crystal	space group	case	measured	theory	remark	result
monoclinic RbNaZnS2	C2/c	+3.6% shear strain between [010] and [100]	-	r2SCAN	-	static dielectric constant κ 9.6
tetragonal KAlS2	I-4m2	-	-	r2SCAN	-	lattice parameter along the a axis 3.661 angstrom; unit-cell parameter c 13.49 angstrom; D_calc 2.391 g/cm^3; mean nearest-neighbour (NN) spacing 2.528 angstrom
SrPtWO6	P312	-	-	PBEsol	-	min. optical phonon freq. at Γ (imag. as negative) 95.69 cm^-1; average electronic part of the relative permittivity 5.232; mean long-wavelength refractive index 2.287; birefringence (ne − no) -0.615
rhombohedral Zr2Ir3Cd2	R-3m	+2.4% uniaxial strain along [1-100]	-	PBEsol	-	electronic density of states near the Fermi level (within about 0.2 eV) 0.506 states/eV per atom; energy difference ΔE with respect to the unstrained lattice 4.839 meV/atom; uniaxial normal stress (compression negative) 3.344 GPa
Lu5YO9	P31m	-	-	SevenNet-0 (machine-learned potential)	-	compression modulus 161 GPa
rhombohedral SnGeSSe	R3m	-	-	PBEsol	doubtful: it relaxed to a cell whose proportions differ from the given one's by over 8%	C44 40.54 GPa; Poisson's ratio (Hill) 0.244; isotropic aggregate VP 4.045 km/s; transverse acoustic velocity vT in polycrystalline form 2.354 km/s; θD from elastic constants 274.4 K
orthorhombic Hf3Ga5	Pmmm	-	-	vdW-DF3-opt1	-	electronic density of states near the Fermi level (within about 0.2 eV) 0.470 states/eV per atom
TiIrAg2	P4/mmm	-	-	HSE06	doubtful: it includes the strain energy of another functional's geometry	formation energy -0.08 eV per atom
PbSi3CGe3	Pmm2	-	-	HISS+SOC	doubtful	computed min. direct gap 0.914 eV
trigonal Ti2ZrS4Se2	P3m1	-	-	HSE06+D3(BJ)	-	formation energy -1.53 eV per atom
rhombohedral Ca2MgN6C6O6	R-3	-	-	HSE06	-	computed electronic band gap 5.78 eV
wurtzite GaN	P63mc	-	band gap 3.4 eV (hexagonal)	DD-r²SCANH	-	computed min. direct gap 3.540 eV